First-principles data

HSE06 on r2SCAN geometries gives an In atom (neighbours O at 2.09, 2.11, 2.21, 2.23, 2.30 and 2.42 Å; nearest metal In at 3.06 Å; 4.39 Å from the defect) at an O vacancy holding one H (charge 0; as H on metal; the missing O was bonded to 4 In; nearest metals In at 2.4 Å, In at 2.5 Å, In at 2.5 Å, In at 2.5 Å and In at 2.6 Å) in amorphous In2O3 (remark: not checked against measurements; a learned potential made the glass; it may ionize in a larger cell; this method's Ga and In couplings were 30 to 70% too small in two measured radicals; the isotropic part lacks core polarization; this form is never the stable one in HSE06) an isotropic ¹¹⁵In hyperfine coupling of 78.8 MHz, a principal ¹¹⁵In hyperfine value (smallest in size) of 76.0 MHz, a principal ¹¹⁵In hyperfine value (middle in size) of 76.2 MHz and a principal ¹¹⁵In hyperfine value (largest in size) of 84.4 MHz.
DFT (r2SCAN) gives an In atom (neighbours O at 2.09, 2.16, 2.16, 2.31 and 2.57 Å; nearest metal Ga at 3.18 Å; 2.05 Å from the defect) with the most spin in its sphere at an O vacancy with one H 3.6 Å away (charge 0; as H on metal; the missing O was bonded to 1 In, 1 Ga and 2 Zn; the metals nearest to the vacant site are In at 2.0 Å, In at 2.0 Å, Zn at 2.1 Å, Ga at 2.6 Å and Zn at 3.3 Å) in a-InGaZnO (In:Ga:Zn = 1:1:2) (remark: not checked against measurements; a learned potential made the glass; it may ionize in a larger cell; this method's Ga and In couplings were 30 to 70% too small in two measured radicals; the isotropic part lacks core polarization; this form is never the stable one in HSE06) an isotropic ¹¹⁵In hyperfine coupling of 1971 MHz, a principal ¹¹⁵In hyperfine value (smallest in size) of 1923 MHz, a principal ¹¹⁵In hyperfine value (middle in size) of 1928 MHz and a principal ¹¹⁵In hyperfine value (largest in size) of 2063 MHz.